First-principles data

orthorhombic lead disulfide in Ibam, aluminum dopant on a lead site, doped at 1 in 8, biaxially strained by +1% in the (100) plane | DFT (PBEsol) | mean dopant–neighbour distance over the 8 closest atoms 2.804 Å | ΔV_atom/V_atom -0.565 %
cubic elemental lithium in Im-3m, substitutional zirconium, sublattice concentration 1/54 | r2SCAN meta-GGA | mean dopant–neighbour distance over the 8 closest atoms 3.048 Å | ΔV_atom/V_atom -0.892 %
monoclinic SnZnSe2 in Pm, aluminum dopant on a tin site, sublattice concentration 1/8 | DFT (PBEsol) | mean dopant–neighbour distance over the 8 closest atoms 3.134 Å | ΔV_atom/V_atom -0.263 %
tetragonal BiCuOTe in P4/nmm, lead dopant on a copper site, sublattice concentration 1/8 | DFT (PBE) | mean dopant–neighbour distance over the 8 closest atoms 3.222 Å | ΔV_atom/V_atom 7.752 %
orthorhombic GaAu in Pnma, silicon dopant on a gallium site, 12.5% Si-doped | DFT (PBE) | mean dopant–neighbour distance over the 8 closest atoms 2.749 Å | ΔV_atom/V_atom -0.561 %